YZrIr2Al (I-4m2); AM05; density of states within about 0.2 eV of the Fermi level: 0.733 states/eV per atom
In4AlPAs4 (R3m), -2% [11-20] uniaxial strain; PET-OMat-S (machine-learned potential); volume: 27 Å³/atom
HgMnSe2 (R3m); PET-OMat-S (machine-learned potential) (remark: not the ground state); lowest optical phonon at the zone centre (negative if imaginary): 19.24 cm⁻¹
Sr2NiCuP2 (P-6m2); GGA-PBEsol; lowest optical phonon at the zone centre (negative if imaginary): 95.93 cm⁻¹; resistivity from phonons at 300 K (in the basal plane): 13.46 μΩ cm; electron-phonon coupling constant λ: 0.208; electrons' mean free path at 300 K: 11.08 nm
PdNiGe (P4/nmm); rev-vdW-DF2; density of states within about 0.2 eV of the Fermi level: 0.180 states/eV per atom
Ba2PtZn (Amm2); GGA-PBEsol; bulk modulus: 24 GPa
Nb4Rh4Ga2BiSb (I-4), constrained to the Nb4Co4Ga2BiSb lattice; HSE06 hybrid DFT; calculated smallest direct gap: 0.946 eV
CaCd2ZnSe4 (R3m); GGA-PBEsol; hole mass (harmonic mean over directions): 0.445 m_e
Ca2Co4B4ON (Cmmm); r2SCAN meta-GGA (remark: without LO-TO splitting); highest zone-center phonon frequency: 1157 cm-1
BaMgTl3 (I-4m2); PBEsol+SOC; calculated band gap: 0.0 eV
ZrNbWPd (Immm), +1% [010] uniaxial strain; r2SCAN meta-GGA; lattice constant a: 3.397 Å; lattice constant b: 4.565 Å; lattice constant c: 17.96 Å; density: 11.31 g/cm³; mean distance to the nearest neighbour: 2.795 Å; shortest distance from Pd to its first shell of neighbours: 2.780 Å
RuAsP (Pmn21); GGA-PBEsol; shear modulus (Hill average): 129.2 GPa; Young's modulus (Hill average): 314.9 GPa; Poisson's ratio (Hill average): 0.218; longitudinal speed of sound in a polycrystal: 6.943 km/s; transverse speed of sound in a polycrystal: 4.168 km/s